## (11-20)-oriented rhombohedral LaPdGaAl surface (R3m, #160), 4.2-Å-thick slab
HSE06 results
remark: doubtful: it includes the strain energy of another functional's geometry
E_surf: 1.27 J/m^2